DFT results

compound & space group & system & theory & remark & result \\
\hline
O$_{12}$P$_{3}$RbSn$_{4}$ & F-43c & - & r²SCAN & - & formation energy -2.12 eV per atom \\
ordered Sb$_{2}$Se$_{1.5}$Te$_{1.5}$ & Pm & atomically thin sheet, 2-layer-thick film & PBE+D3(BJ) & doubtful & cleavage energy 0.42 J/m² \\